Simulation summary

Crystal & Space group & Functional & Result \\
\hline
KHg(CN)$_2$I & #63 & r2SCAN+rVV10 & square root of the a-axis mean-square displacement of K at 298 K 0.168 Å; rms vibrational amplitude of K in the b direction at 298 K 0.197 Å; u$_{rms}$,∥c(K, 298 K) 0.222 Å; square root of the a-axis mean-square displacement of Hg at 298 K 0.195 Å; rms vibrational amplitude of Hg in the b direction at 298 K 0.171 Å; u$_{rms}$,∥c(Hg, 298 K) 0.184 Å \\
Ba$_2$Cu$_3$O$_5$ & #71 & r²SCAN & square root of the a-axis mean-square displacement of Ba at 298 K 0.083 Å; rms vibrational amplitude of Ba in the b direction at 298 K 0.084 Å; u$_{rms}$,∥c(Ba, 298 K) 0.089 Å; square root of the a-axis mean-square displacement of Cu at 298 K 0.083 Å; rms vibrational amplitude of Cu in the b direction at 298 K 0.076 Å; u$_{rms}$,∥c(Cu, 298 K) 0.089 Å \\